Calculated properties

dissociative ionization of gaseous AsH3 into AsH2 + H⁺ + 2 e⁻ by electron impact
functional: ωB97M-V//ωB97X-D3(BJ)
thermodynamic energy threshold E_thr at 0 K: 16.55 eV

gas-phase dissociative ionization e⁻ + Si(iBu)Cl2 → Si(iBu)Cl + Cl⁺ + 2 e⁻
functional: B2GP-PLYP-D3(BJ)//ωB97X-D3(BJ)
remark: not checked against measurements
thermodynamic energy threshold E_thr at 0 K: 16.30 eV

gas-phase dissociative electron attachment e⁻ + TiCl3(OMe) → TiCl3 + OCH3⁻
functional: CCSD(T)//ωB97X-D3(BJ)
remark: not checked against measurements; some of this molecule's thresholds have a large triples correction
thermodynamic energy threshold E_thr at 0 K: 2.77 eV

gas-phase ion-pair formation e⁻ + RhCp(C2Me2)(CO) → RhCp(C2Me2)⁻ + CO⁺ + e⁻, C2Me2: 2-butyne
functional: B2GP-PLYP-D3(BJ)//ωB97X-D3(BJ)
remark: not checked against measurements
thermodynamic energy threshold E_thr at 0 K: 14.94 eV

gas-phase dissociative electron attachment e⁻ + ZnMeEt → ZnMe⁻ + C2H5
functional: r2SCAN-D4//ωB97X-D3(BJ)
remark: not checked against measurements
thermodynamic energy threshold E_thr at 0 K: 1.91 eV

the gas-phase dissociative ionization e⁻ + AlH(NEtMe2) → Al(NEtMe2) + H⁺ + 2 e⁻
functional: ωB97M-V//ωB97X-D3(BJ)
remark: not checked against measurements
thermodynamic energy threshold E_thr at 0 K: 16.68 eV

the gas-phase dissociative electron attachment e⁻ + GeOBr → GeO + Br⁻
functional: CCSD(T)//ωB97X-D3(BJ)
remark: not checked against measurements
thermodynamic energy threshold E_thr at 0 K: -2.53 eV

the gas-phase dissociative electron attachment e⁻ + MoCpMe(CO)3 → MoCp(CO)3 + CH3⁻
functional: PBE0-D3(BJ)//ωB97X-D3(BJ)
remark: not checked against measurements
thermodynamic energy threshold E_thr at 0 K: 1.94 eV

gas-phase dissociative ionization e⁻ + TiCl3(OEt) → TiCl2(OEt) + Cl⁺ + 2 e⁻
functional: r2SCAN-D4//ωB97X-D3(BJ)
remark: not checked against measurements
thermodynamic energy threshold E_thr at 0 K: 17.33 eV

gas-phase dissociative electron attachment e⁻ + SnHEt2 → SnEt2 + H⁻
functional: ωB97M-V//ωB97X-D3(BJ)
remark: not checked against measurements
thermodynamic energy threshold E_thr at 0 K: 1.23 eV

the gas-phase dissociative electron attachment e⁻ + CoCl2 → CoCl + Cl⁻
functional: PBE0-D3(BJ)//ωB97X-D3(BJ)
remark: not checked against measurements
thermodynamic energy threshold E_thr at 0 K: 0.73 eV

the gas-phase ion-pair formation e⁻ + MoF4Cl → MoF3Cl⁺ + F⁻ + e⁻
functional: CCSD(T)//ωB97X-D3(BJ)
remark: not checked against measurements; some of this molecule's thresholds have a large triples correction
thermodynamic energy threshold E_thr at 0 K: 9.86 eV

dissociative electron attachment to gas-phase MoH2F4 yielding F⁻ and MoH2F3
functional: ωB97M-V//ωB97X-D3(BJ)
remark: not checked against measurements
thermodynamic energy threshold E_thr at 0 K: 0.23 eV

electron-induced dipolar dissociation of gaseous RuF(CO)2 into F⁻ and Ru(CO)2⁺
functional: B2GP-PLYP-D3(BJ)//ωB97X-D3(BJ)
remark: not checked against measurements
thermodynamic energy threshold E_thr at 0 K: 9.04 eV

the gas-phase ion-pair formation e⁻ + InCl2(OH) → InCl2⁺ + OH⁻ + e⁻
functional: PBE0-D3(BJ)//ωB97X-D3(BJ)
remark: not checked against measurements
thermodynamic energy threshold E_thr at 0 K: 9.87 eV

the gas-phase dissociative ionization e⁻ + BaS → Ba + S⁺ + 2 e⁻
functional: CCSD(T)//ωB97X-D3(BJ)
remark: not checked against measurements
thermodynamic energy threshold E_thr at 0 K: 14.48 eV